WMoGeSi3 (space group P4mm), (110) surface, 4.6 Å film
functional: PW91
WF: 4.39 eV

TaSiC2 (space group P3m1), Ga substituting for Si (site 2 of 3), 1 in 12
functional: r²SCAN
a-axis length: 3.227 Å
lattice parameter c: 16.35 Å
avg. dopant–NN distance (4 neighbors): 2.050 Å
change in average atomic volume: 0.718 %

Bi2Sb2SeSTe4, ultrathin sheet
functional: PW91
remark: doubtful
conduction band minimum below the vacuum level: 4.96 eV

Cd2ZnSTe2 (space group P3m1), (11-20) surface, 4.3 Å film
functional: GGA-PBEsol
specific surface energy: 0.25 J m⁻²

trigonal B2NP (space group P3m1)
functional: PET-OMat-S (machine-learned potential)
cell volume per atom: 8.8 Å^3/atom

tetragonal SnO, ultrathin sheet, 3 layers
functional: LDA
IP: 4.59 eV
observed: SnO (P4/nmm): ionisation energy 4.65 eV (film, p-type, measured in air, photoelectron spectroscopy in air)

tetragonal ZrSiS (space group P4/nmm), substitutional Ti impurity at the Zr site, under -2.4% of biaxial strain in the (001) plane, 1 in 8
functional: PET-OMAD-S (machine-learned potential)
energy of substitution: 0.73 eV

trigonal Ag5Pb2O6 (space group P-31m)
functional: r²SCAN
a-axis length: 5.947 Å
lattice parameter c: 6.468 Å
observed: a = 5.932, c = 6.41 Å

monoclinic Mg2SnSiO6 (space group Cc)
functional: GGA-PBEsol
enthalpy of formation: -2.43 eV per atom

bcc Ta, substitutional vanadium atom, 1 in 32
functional: GGA-PBE
remark: doubtful
energy of substitution: 0.21 eV

orthorhombic InAl2N3 (space group Cmc2_1)
functional: SevenNet-l3i5 (machine-learned potential)
cell volume per atom: 12.2 Å^3/atom

trigonal BAl3P2As2 (space group P3m1), neutral P vacancy defect (next to 4 Al), 32-atom cell, from the pure elements
functional: PBEsol+D3(BJ)
defect formation enthalpy ΔHf: 3.74 eV